Simulation summary

Calculations on substitutional technetium on the hafnium site in monoclinic hafnia (space group #14) (charge -1, spin 1, about C1 symmetry, nucleus: O with 3 Hf at 2.08 to 2.13 Å, 2.66 Å from the atom with the most spin) with r²SCAN on HSE06 geometries (remark: in a test radical the isotropic part was over 25% off the all-electron value) yield a ¹⁷O Fermi contact term of -16.1 MHz and a ¹⁷O anisotropic HFCC A_aniso (A∥ = A_iso + 2A_aniso) of -3.21 MHz.
Calculations on substitutional chromium on the zirconium site in baddeleyite (zirconium dioxide) (charge -2, spin 2, about C1 symmetry, nucleus: O with 1 Cr at 2.00 Å and 2 Zr at 2.00 to 2.10 Å, 2.0 Å from the atom with the most spin) with r²SCAN on HSE06 geometries (remark: in a test radical the isotropic part was over 25% off the all-electron value) yield a ¹⁷O Fermi contact term of 1.91 MHz and a ¹⁷O anisotropic HFCC A_aniso (A∥ = A_iso + 2A_aniso) of 0.37 MHz.